First-principles data

When Cr substituting for Si (9-fold site) in Nb5Si3 [Fmmm] (1 in 12) is calculated with DFT-HSE06, the density of states within about 0.4 eV of the Fermi level is 0.321 states/eV per atom.
We ran rVV10 on Li at the W position (LiW) in 2H-WSe₂ (1 out of 18) (remark: doubtful) and found that its substitution energy is 2.36 eV.
We ran DFT-r2SCAN on neutral antisite P on the Cl sublattice (PCl) in Cu₄La₅P₄O₄Cl₂ [I4/mmm] (38-atom cell, chemical potentials of the pure elements) (remark: doubtful: a missing or small moment may come from starting with too little spin, or none) and found that its defect formation energy is 6.00 eV.
We ran HISS on the (001) facet of ullmannite-type IrSbS (12.1 Å thick film) (remark: doubtful: it includes the strain energy of another functional's geometry) and found that its surface energy is 1.40 J/m2.
When Ga₂CuInO₄ [P1̄] is calculated with DFT-HSE06, the density of states within about 0.4 eV of the Fermi level is 0.051 states/eV per atom.
When PtPdNa₂K₂As₄ [C2/m] is calculated with WC, the mean electron mass is 0.28 m_e.
When a neutral missing Ni atom (VNi) in Al₂CuNiRu₂ [P4mm] (24-atom supercell) is calculated with BEEF-vdW, the density of states within about 0.4 eV of the Fermi level is 0.908 states/eV per atom.
When a neutral missing Hf atom (VHf) in Zr₃Hf₂N₅ [I4/mmm] (50-atom supercell) is calculated with DFT-r2SCAN, the mean outward shift of the defect site's first shell of neighbours is 0.110 Å and the largest shift of a host atom is 0.130 Å.